DFT results

## OH-terminated α-cristobalite SiO2(101) with 4.9 single Si-OH groups per nm², band of the Hf-O stretch of O bonded to Hf and Si (mixed with the symmetric Si-Cl stretch of Cl bonded to Si; skeletal bend at Si bonded to three Cl and O; one mode per cell) at the reacting site after the step Hf-O-H* + SiCl4 → Hf-O-SiCl3* + HCl (earlier: HfCl4 binds at O-H and loses Cl as HCl, then H2O replaces the grafted group's Cl with OH, releasing HCl (three times)), cell covering 1.6 square nanometres
rev-vdW-DF2 results
remark: such values missed their lab check in r2SCAN+rVV10; the product may have lower forms
harmonic normal-mode frequency: 552 cm-1